DFT results

Crystal, Space group, Functional, Result
Na2RhF5, "Cmcm, orthorhombic", DFT (r2SCAN), shortest Rh–F bond length 1.95 Å; shortest Na–F bond length 2.20 Å
CsRbPdSe2, Imm2, r2SCAN+rVV10 shifted to the HSE06 gap, refractive index n along [100] at λ = 589 nm 3.16; refractive index n along [010] at λ = 589 nm 2.61; c-axis refractive index at 589 nm 2.12
NiFeTe3, P-6c2, DFT (r2SCAN), volume per atom 22.1 Å³ per atom
LuCrO4Cl, "C2/m, monoclinic", r2SCAN shifted to the HSE06 gap, calculated absorption onset relative to the band gap 0.54 eV; direct optical absorption onset E_onset at 10 μm⁻¹ 3.40 eV; α_dir(589 nm) 0.00 per μm; maximum theoretical PV efficiency for a 0.5-micrometer-thick absorber (direct absorption only) 5.2 %
TlHgScF6, P312, DFT (r2SCAN), in-plane electron effective mass m*ab 0.94 mₑ; electron effective mass along c 1.5 mₑ
pyrochlore lead antimonate, -, DFT (r2SCAN), Bader volume averaged over Pb sites 19.9 Å³; Bader volume averaged over Sb sites 9.4 Å³; Bader volume averaged over O sites 13.6 Å³
Sc3CoSn2, "Pnma, orthorhombic", DFT (r2SCAN), Sc 3d partial density of states at the Fermi level per eV per Sc atom 0.45; Co 3d partial density of states at the Fermi level per eV per Co atom 0.54; Sn 5s partial density of states at the Fermi level per eV per Sn atom 0.007; Sn 5p partial density of states at the Fermi level per eV per Sn atom 0.17
cobalt(III) sulfate, "P-1, triclinic", r2SCAN+U, total magnetic moment per atom 0.00 μ_B/atom